Computed values

| Compound | Symmetry | Theory | Volume [Å3/atom] |
|---|---|---|---|
| Ru6Ta5Zr | P2/m | DFT-PBEsol | 15.7 |